First-principles data

At the ωB97M-V//ωB97X-D3(BJ) level, gaseous MoOCl(NEt2) (name: chloro(diethylamido)oxomolybdenum) shows a Mo 4d share of the extra electron's orbital in the relaxed anion of 72 %, a Mo 5s share of the extra electron's orbital in the relaxed anion of 22 % and a root-mean-square radius of the extra electron's orbital in the relaxed anion of 1.6 Å. According to r²SCAN-D4//ωB97X-D3(BJ), gaseous SeS (name: selenium monosulfide) (remark: the singlet is spin-contaminated, so the true gap is probably about twice this) has an electronic energy of the singlet relative to the triplet of 0.26 eV. At the ωB97M-V//ωB97X-D3(BJ) level, the gas-phase dissociative ionization e⁻ + CH2NH2 → CH2=NH + H⁺ + 2 e⁻ (parent molecule: aminomethyl radical) (remark: not checked against measurements) shows a thermochemical threshold energy at 0 K of 15.07 eV. At the RPBE on rescaled rev-vdW-DF2 geometries level, atomic H on the Ru/Si-terminated CsCl-type RuSi(110) surface (1.4 H atoms/nm², most stable site) (remark: the same calculation in rev-vdW-DF2 missed its lab check on pure metals) shows an adsorption energy (H taken from gaseous ½ H2, negative if exothermic) of -0.10 eV. According to HSE06 on r²SCAN+rVV10 geometries, polar orthorhombic (Pca21) ZrO2 ((101) film at +1% biaxial strain) (remark: not checked against measurements) has a calculated band gap of 5.5 eV. According to rev-vdW-DF2, the band of the Si-H stretch of SiH bonded to three Si (2 modes per cell) at the reacting site before the step SiH2Cl2(g) → SiH2Cl* + Cl* (at two bonded surface atoms (bare Si and bare Si)) on otherwise H-covered Si(110) (1.3 nm² cell) (remark: not checked against measurements) has an infrared intensity (per cell, field normal to the surface) of 18 km/mol. According to HSE06 at r²SCAN's lattice, an interstitial boron atom (B_i) in 4H-CSi in #186 (4H polytype, charge +1, C3v symmetry, local vibrational mode: the highest of 2, mostly of atoms other than the defect's B, 2-fold degenerate, in a phonon gap) (remark: its lab check passed, but had no case like this) has a harmonic wavenumber of 708 cm-1. According to LC-ωPBE-D3(BJ)/SMD//B3LYP-D4 with no outer waters, the aqueous conversion of [Ce(HPO4)(H2O)8]⁺ (tricapped trigonal prismatic, doublet, ligand bound by 1 phosphoryl O, protonated at phosphoryl O) to [Ce(HPO4)(H2O)7]⁺ (dodecahedral, doublet, ligand bound by 1 phosphoryl O, protonated at phosphoryl O) (balanced by liquid water; ligand, in any protonation state: phosphate) (remark: not checked against measurements) has a standard Gibbs energy change at 25 °C of -7.5 kJ/mol. According to r²SCAN with semicore states, a Ga atom (bonded to 4 O at 1.78 to 1.90 Å) in amorphous 2:1:2 indium-gallium-zinc oxide (defect-free, quenched sample 2) (remark: such values missed their lab check; a learned potential made the glass) has a quadrupole coupling C_Q of ⁷¹Ga of -25.9 MHz. At the ωB97X-D3(BJ) level, gaseous La(OMe)2 (name: dimethoxolanthanum) shows a zero-point energy of 2.227 eV. At the RPBE + Boltzmann transport level, PdSc in #221 (remark: the same calculation in r2SCAN missed its lab check; the phonons aren't converged) shows a phonon-limited resistivity at 295 K of 10.4 μΩ cm, a phonon-limited resistivity at 373 K of 13.3 μΩ cm and a phonon-limited resistivity at 673 K of 24.3 μΩ cm. At the rev-vdW-DF2 level, SiF2I* → SiF2* + I* on the Si-terminated tetragonal MoSi2(112) surface (remark: this method missed its lab check; further bonds break past the saddle) shows an activation barrier from the adsorbed reactant of 0.60 eV.